Computed values

compound & method & result \\
\hline
a Σ7(123) grain boundary in Mo with S for its tight atom & PET-MAD (a learned potential) & segregation energy per defect -2.02 eV; boundary energy -0.00494 J/m²; excess volume 0.717 Å \\
single P atom hopping along the O-Si⁴⁺-O unit at site 23, with Si-O-Si bond angles of 140° and 130°, in model C of the +4.0%-strained SiO2/Si(110) interface & PET-MAD (a learned potential) & formation energy relative to the atom in crystalline Si 3.66 eV; energy change in the hop -0.0908 eV \\
Σ17(410) grain boundary in Mo (structure 2) & PET-MAD (a learned potential) & boundary energy 2.07 J/m²; excess volume 0.212 Å \\
substitutional C on Si site 1 of plane 4, with 4 Si nearest neighbors, in wide sample 5 of an amorphous Ti0.50Si0.50 contact to Si & r²SCAN (VASP, relaxed, force limit: 0.01) & segregation energy from the bulk -0.265 eV; shift of the electron barrier 0.00207 eV; volume added by the dopant -15.8 Å³ \\
substitutional Ga on Ge site 11 (5 Ti, 2 Ge and 1 Si neighbors) in the amorphous Ti0.50(Si,Ge)0.50 contact film on Si0.5Ge0.5 (sample 11) & a tunnelling model on HSE06+SOC & log10 of the contact resistivity in Ω cm² -9.05 \\
Cu Σ5(210) GB (2× cell) with S_i (site 2) + O_Cu (tight site) & LDA (SIESTA, on a learned potential's structure, single-ζ) & specific resistance 1.245 fΩ m² \\
sample 1 of the contact of amorphous Ti0.50Si0.50 on silicon with Si replaced by B at plane 5, site 4 (4 Si neighbours) & r²SCAN (our DFT code, unrelaxed) & segregation energy from the bulk -0.51 eV; shift of the electron barrier 0.904 eV \\
O2 on Re(0001) at -3% strain, with oxygen at 3/4 ML & r²SCAN (VASP) & O2 dissociation barrier 0.37 eV; O2 dissociative adsorption energy -6.33 eV; work function before O2 arrives 6.36 eV \\